monoclinic CaGe$_3$S$_4$ (Pm, #6), -2.4% biaxial strain in the (010) plane; r²SCANh; calculated energy gap 0.9 eV
CaCuSb (P63/mmc); AM05 (remark: without LO-TO splitting); maximum zone-center phonon frequency (no LO-TO splitting) 233 cm^-1
cubic ZnLa (Pm$\bar{3}$m, #221), on the lattice of LuZn; HSE06 (remark: without LO-TO splitting); maximum zone-center phonon frequency (no LO-TO splitting) 170 cm^-1
cubic SnTiBa$_2$O$_6$ (Fm$\bar{3}$m, #225); CAM-B3LYP; calculated lowest direct bandgap 7.904 eV